First-principles data

K(110) on Zr-ended ZrB2(0001) (aluminium diboride structure); r2SCAN+rVV10; work of separation (WoS): 1.09 J/m^2; work of adhesion Wad (at most 2γ_metal): 0.26 J/m^2; wetting angle θ: 0 °; film–substrate separation: 3.52 Å
monoclinic Cu2SiSe3(010) deposited on tetragonal ZnGeAs2(110); r2SCAN+rVV10; work of interfacial separation: 1.43 J/m^2; shortest film–substrate distance: 2.34 Å; dipole potential step across the interface: 0.32 eV
cubic CoAl(110) deposited on tetragonal Nb5Te4(110); r2SCAN+rVV10; work of interfacial separation: 1.58 J/m^2; shortest film–substrate distance: 2.43 Å; Φ(CoAl) − Φ(Nb5Te4): 1.05 eV
R-3m As(0001) on Fm-3m LaMg3(100); r2SCAN+rVV10; work of interfacial separation: 1.61 J/m^2; shortest film–substrate distance: 2.57 Å; Φ(As) − Φ(LaMg3): 1.16 eV
cubic AgCl(100) deposited on TiO2(112) [I41/amd]; r2SCAN+rVV10; work of interfacial separation: 0.55 J/m^2; shortest film–substrate distance: 2.42 Å; dipole potential step across the interface: -0.14 eV
H-phase Ti2AlN(0001) deposited on hexagonal CdS(10-10); r2SCAN+rVV10 (remark: this method failed a lab check: work of separation); work of interfacial separation: 2.57 J/m^2
Cu2O(111)/Cu(111) interface; r2SCAN+rVV10 (remark: this method failed a lab check: a work of adhesion's change between two substrates); work of separation (WoS): 2.01 J/m^2; work of adhesion Wad (at most 2γ_metal): 2.01 J/m^2; wetting angle θ: 85 °
cubic LaSe(100) deposited on hexagonal GaN(10-10); r2SCAN+rVV10 (remark: this method failed a lab check: work of separation); work of interfacial separation: 1.49 J/m^2